Computed values

Within r2SCAN+U, CaNiSi₂O₆ (space group C2/c) is found to have a mean Bader effective charge Q_B of Ca of 1.64 e, a mean Bader effective charge Q_B of Ni of 1.40 e, a mean Bader effective charge Q_B of Si of 3.32 e and a mean Bader effective charge Q_B of O of -1.61 e.